First-principles data

ScAsSe$_{2}$S (space group P6$_{3}$/m)
functional: r²SCAN+rVV10, without spin-orbit coupling, at 300 K
DOS effective mass of electrons m$_{de}$: 1.89 m_e
hole DOS mass: 0.84 m_e

Bi2NiMnO6 (space group C2/c)
functional: r²SCAN+U
DOS effective mass of electrons m$_{de}$: 0.66 m_e
hole DOS mass: 2.58 m_e
minimum energy separation to the next conduction band for states near the CBM: 0.55 eV
effective electron mass m$_{n}$* in the direction of lowest mass: 0.63 m_e
effective electron mass m$_{n}$* in the direction of largest mass: 0.68 m_e
abs(E$_{c}$↑ − E$_{c}$↓): 1.20 eV

ScBiO$_{3}$ (space group R3c)
functional: r²SCAN+rVV10, without spin-orbit coupling, at 300 K
DOS effective mass of electrons m$_{de}$: 1.50 m_e
hole DOS mass: 11.19 m_e

Li5SbO5 (space group C2/m)
functional: r2SCAN meta-GGA
DOS effective mass of electrons m$_{de}$: 0.56 m_e
hole DOS mass: 3.65 m_e
minimum energy separation to the next conduction band for states near the CBM: 2.08 eV
effective electron mass m$_{n}$* in the direction of lowest mass: 0.50 m_e
effective electron mass m$_{n}$* in the direction of largest mass: 0.72 m_e
abs(E$_{c}$↑ − E$_{c}$↓): 0.00 eV

Ac$_{2}$SrH$_{4}$S$_{2}$ (space group I4/mmm)
functional: r2SCAN meta-GGA
DOS effective mass of electrons m$_{de}$: 1.63 m_e
hole DOS mass: 0.76 m_e
minimum energy separation to the next conduction band for states near the CBM: 2.13 eV
effective electron mass m$_{n}$* in the direction of lowest mass: 0.69 m_e
effective electron mass m$_{n}$* in the direction of largest mass: 9.70 m_e
abs(E$_{c}$↑ − E$_{c}$↓): 0.00 eV

Lu$_{2}$Ca$_{3}$Si$_{3}$O$_{12}$ (space group Ia$\bar{3}$d)
functional: r2SCAN meta-GGA
DOS effective mass of electrons m$_{de}$: 0.64 m_e
hole DOS mass: 1.63 m_e
minimum energy separation to the next conduction band for states near the CBM: 0.92 eV
effective electron mass m$_{n}$* in the direction of lowest mass: 0.65 m_e
effective electron mass m$_{n}$* in the direction of largest mass: 0.65 m_e
abs(E$_{c}$↑ − E$_{c}$↓): 0.00 eV

Ag2Zn2SiO5 (space group C2)
functional: r2SCAN meta-GGA
DOS effective mass of electrons m$_{de}$: 0.29 m_e
hole DOS mass: 13.09 m_e
minimum energy separation to the next conduction band for states near the CBM: 4.73 eV
effective electron mass m$_{n}$* in the direction of lowest mass: 0.27 m_e
effective electron mass m$_{n}$* in the direction of largest mass: 0.34 m_e
abs(E$_{c}$↑ − E$_{c}$↓): 0.00 eV

B1 PbS
functional: r²SCAN+rVV10
DOS effective mass of electrons m$_{de}$: 0.45 m_e
hole DOS mass: 0.39 m_e
minimum energy separation to the next conduction band for states near the CBM: 1.50 eV
effective electron mass m$_{n}$* in the direction of lowest mass: 0.19 m_e
effective electron mass m$_{n}$* in the direction of largest mass: 0.19 m_e
abs(E$_{c}$↑ − E$_{c}$↓): 0.00 eV
experiment: electron mass = 0.1 m_e